alpha-Al2O3 in R-3c, #167, substitutional C on the Al site paired with substitutional Ga on the Al site (CAl–GaAl), charge +3, C1 symmetry by PBEsol at r2SCAN's lattice -> ⟨d(C–O)⟩ over 3 O neighbors of the defect C 1.300 angstrom